With GGA-PBEsol, we obtain for NiCo2Sn2 (P-6m2) (remark: not the ground state) a density of states N(E) averaged over approximately E_F ± 0.2 eV of 0.781 states/eV per atom, a spin polarisation of the electronic states near the Fermi level of -40.90 %, a Hill shear modulus of 65.02 GPa, a polycrystalline Young's modulus (Hill) of 170.6 GPa, an elastic stiffness c11 of 235.0 GPa and an elastic stiffness c12 of 133.4 GPa. With GGA-PBEsol, we obtain for CGe3 (P-4m2) a density of states N(E) averaged over approximately E_F ± 0.2 eV of 0.113 states/eV per atom, a Hill shear modulus of 64.04 GPa, a polycrystalline Young's modulus (Hill) of 158.7 GPa, an elastic stiffness c11 of 175.1 GPa, an elastic stiffness c12 of 59.58 GPa and an elastic stiffness c13 of 65.25 GPa. With optPBE-vdW, we obtain for Hf2NbAlC4 (Pmmm) a density of states N(E) averaged over approximately E_F ± 0.2 eV of 0.144 states/eV per atom. With HSE, we obtain for CaCd2La (Fm-3m) a density of states N(E) averaged over approximately E_F ± 0.2 eV of 0.516 states/eV per atom and a mean Fermi velocity ⟨v_F⟩ of 6.296 10⁵ m/s. Calculations on La4Se3S (Pm-3m) with r²SCAN-L (remark: doubtful: the k-mesh, or the interpolation on it, may be too coarse) yield a density of states N(E) averaged over approximately E_F ± 0.2 eV of 0.562 states/eV per atom. Calculations on ScCu4In (F-43m) (+2.4% uniaxial strain along [001], other dimensions held) with BLYP yield a density of states N(E) averaged over approximately E_F ± 0.2 eV of 0.155 states/eV per atom, an energy relative to the unstrained structure of 3.620 meV atom⁻¹ and an applied uniaxial stress (σ > 0 for tension) of 3.063 GPa. With r²SCAN, we obtain for Y2Cu2GeSn (P-6m2) (on the lattice of La2Cu2GeSn) a density of states N(E) averaged over approximately E_F ± 0.2 eV of 0.478 states/eV per atom. With HSE, we obtain for MgLa2 (I4/mmm) a density of states N(E) averaged over approximately E_F ± 0.2 eV of 0.984 states/eV per atom and a mean Fermi velocity ⟨v_F⟩ of 3.394 10⁵ m/s. With AM05, we obtain for YTi3 (P63/mmc) (on the lattice of YZr3) a density of states N(E) averaged over approximately E_F ± 0.2 eV of 1.788 states/eV per atom. With GGA-PBEsol, we obtain for CuGeP2 (I-42d) a density of states N(E) averaged over approximately E_F ± 0.2 eV of 0.484 states/eV per atom, a Hill shear modulus of 19.61 GPa, a polycrystalline Young's modulus (Hill) of 54.98 GPa, an elastic stiffness c11 of 103.9 GPa, an elastic stiffness c12 of 96.48 GPa and an elastic stiffness c13 of 79.44 GPa. With WC+SOC, we obtain for TiPd2 (I4/mmm) (+3% uniaxial strain along [100], other dimensions held) a density of states N(E) averaged over approximately E_F ± 0.2 eV of 0.711 states/eV per atom and a mean Fermi velocity ⟨v_F⟩ of 3.099 10⁵ m/s. Calculations on IrAgCu6 (P4/mmm) with HSE yield a density of states N(E) averaged over approximately E_F ± 0.2 eV of 0.259 states/eV per atom. Calculations on WCo (P4/mmm) with r²SCAN yield a density of states N(E) averaged over approximately E_F ± 0.2 eV of 0.509 states/eV per atom and a mean Fermi velocity ⟨v_F⟩ of 6.000 10⁵ m/s. With HSE, we obtain for Cu2Au2Ag (C2/c) (+1.5% biaxial strain in the (001) plane, other dimensions held) a density of states N(E) averaged over approximately E_F ± 0.2 eV of 0.233 states/eV per atom, an energy relative to the unstrained structure of 5.647 meV atom⁻¹ and a mean in-plane normal stress in the tension-positive convention of 3.677 GPa. Calculations on W3MoC4 (Cmm2) with GGA-PBEsol yield a density of states N(E) averaged over approximately E_F ± 0.2 eV of 0.172 states/eV per atom, a Hill shear modulus of 287.0 GPa, a polycrystalline Young's modulus (Hill) of 694.9 GPa, a ν_VRH of 0.211, a polycrystalline longitudinal elastic wave velocity v_l of 7.458 km s⁻¹ and a transverse elastic wave velocity in the polycrystal of 4.515 km s⁻¹. Calculations on delta-AuSn (P63/mmc) with vdW-DF3-opt1 yield a density of states N(E) averaged over approximately E_F ± 0.2 eV of 0.330 states/eV per atom and a mean Fermi velocity ⟨v_F⟩ of 11.42 10⁵ m/s.